Calculated properties

When the band of the Zr-O stretch of OH bonded to Zr (one mode per cell) at the reacting site after the step Zr-O-H* + Hf(NMe2)4 → Zr-O-Hf(NMe2)3* + HNMe2 (earlier: ZrCl4 binds at O-H and loses Cl as HCl, then H2O replaces the grafted group's Cl with OH, releasing HCl (three times)) on α-cristobalite SiO2(101) with 4.9 single silanols per nm² (1.6 nm² cell) is calculated with r²SCAN+rVV10 (remark: such values missed their lab check in r2SCAN+rVV10; the product may have lower forms; less sure, as it couples to atoms that were held), the harmonic vibrational wavenumber ν̃ is 621 cm-1 and the harmonic freq. (deuterated, H → D) is 601 cm-1.